Simulation summary

AgTl$_2$CrCl$_6$ (#12), Mg at the Tl position, sublattice concentration 1/8 by r²SCAN → net spin moment of the cell 13 μB, largest spin moment on one atom 3.394 μB
MgSc$_2$MoO$_6$ (#146), neutral Mo-site vacancy, 40-atom supercell by GGA-PBEsol → net spin moment of the cell 2 μB, largest spin moment on one atom 0.338 μB
kyanite (Al$_2$SiO$_5$), Hg at the Al position (site 2 of 4), sublattice concentration 1/8 by GGA-PBEsol → net spin moment of the cell 1 μB, largest spin moment on one atom 0.248 μB
K2H6CoP2O8 (C2/m), neutral H vacancy (next to 1 P), 38-atom cell by GGA-PBEsol → net spin moment of the cell 5 μB, largest spin moment on one atom 2.466 μB
MgMoF$_6$ (#148), In at the Mo position, sublattice concentration 1/4 by M06-SX → net spin moment of the cell 5 μB, largest spin moment on one atom 1.481 μB
In$_3$GaAl$_2$P$_6$ (#6), neutral P-site vacancy (site 6 of 6), 24-atom supercell by PBEsol+SOC (remark: doubtful) → net spin moment of the cell 0.029 μB, largest spin moment on one atom 0.002 μB
Ba3NiO4 (R-3c), Mn substituting for Ni, 1 in 4 by r2SCAN+rVV10 → net spin moment of the cell 11 μB, largest spin moment on one atom 3.781 μB
Ga$_5$Al$_3$N$_8$ (#160), O at the N position (site 3 of 8), O doping level: 4.17% by GAM (remark: doubtful) → net spin moment of the cell 0.358 μB, largest spin moment on one atom 0.013 μB
PtS (platinum monosulfide) (#84), Co at the Pt position (site 3 of 3), Co doping level: 12.5% by TM → net spin moment of the cell 1 μB, largest spin moment on one atom 1.067 μB
Rb$_3$WO$_3$F$_3$ (#146), P at the O position, sublattice concentration 1/9 by r²SCAN → net spin moment of the cell 1 μB, largest spin moment on one atom 0.482 μB
K4BeP2 (R-3m), Ge substituting for P, 1 in 14 by r²SCAN → net spin moment of the cell 1 μB, largest spin moment on one atom 0.165 μB
Na$_3$VO$_3$S (#161), N at the S position, sublattice concentration 1/4 by r²SCAN → net spin moment of the cell 0.999 μB